Computed values

With r²SCAN+rVV10, we obtain for substitutional gallium on the cadmium site (Ga_Cd) in Pb3CdS2Te2 in Pm (1 out of 4) a substitution energy of 0.80 eV. With WC, we obtain for substitutional germanium on the vanadium site (Ge_V) in aluminum vanadate (AlVO4) in C2/m (1 out of 6) (remark: doubtful: it includes the strain energy of another functional's geometry) a substitution energy of 5.52 eV.